{"compound": "aluminum nitride (AlN)", "system": "substitutional oxygen impurity at the nitrogen site (O_N), charge 0, spin 1/2, about Cs symmetry, nucleus: Al with 4 N at 1.87 to 1.90 Å, 3.12 Å from the atom with the most spin, mean of 2 alike", "method": "DFT-HSE06", "remark": "this charge is never the stable one; the isotropic part lacks core polarization", "²⁷Al Fermi contact coupling A_iso [MHz]": 32.2, "axial part b of the aluminum-27 hyperfine interaction (A∥ = A_iso + 2b) [MHz]": 1.59}
{"compound": "theta-aluminum oxide", "system": "oxygen–aluminum divacancy (V_O–V_Al), charge 0, spin 1/2, on the Al site with 4 O at a mean 1.77 Å and the O site with 3 Al at a mean 1.83 Å, about Cs symmetry, nucleus: Al with 4 O at 1.75 to 1.81 Å, 3.13 Å from the atom with the most spin, mean of 2 alike", "method": "DD-PBE0 on HSE06 geometries", "remark": "the isotropic part lacks core polarization", "²⁷Al Fermi contact coupling A_iso [MHz]": -1.04, "axial part b of the aluminum-27 hyperfine interaction (A∥ = A_iso + 2b) [MHz]": 0.59}